Simulation summary

| compound | functional | remark | d_TS(Ti-I), breaking bond [Å] | Bader charge on the adsorbate in the transition state (net) [e] | ΔZPE‡ (forward) [eV] |
|---|---|---|---|---|---|
| the reaction TiNI2* → TiNI* + I* on N/Ti-terminated TiN(100) | rev-vdW-DF2 | the saddle has no imaginary mode on a rigid slab | 4.55 | -0.85 | -0.01 |